gaseous Cr(CO)5(NCMe)⁻, doublet, in loosely held pieces, anion of: (acetonitrile)pentacarbonylchromium | ωB97X-D3(BJ) | Hirshfeld charge of the chromium atom 0.13 e | integrated spin density on the Cr atom (Hirshfeld partitioning) 0.32